DFT results

| crystal | symmetry | theory | remark | enthalpy of mixing ΔH_mix from the R-3m end members LiAg3O2 and InAg3O2 [meV per atom] |
|---|---|---|---|---|
| LiInAg6O4 | R-3m, #166 | DFT-PBEsol | doubtful: the cell and its end members may not have kept one structure | 28.40 |